Computed values

When the removal of one surface atom as GeF4(g) on initially bare Si0.5Ge0.5(100), with buckled dimers (p(2×2)), after adsorbing 13.1 F per nm² (lateral cell area of 1.23 nm²) is calculated with HSE06//r²SCAN+rVV10 (remark: not checked against measurements; a rebuilt layer, which a real surface needn't reach; an upper bound; one random arrangement of the alloy), the energy cost of removal at the easiest site found, with any ligands abstracted from the surface is 4.41 eV.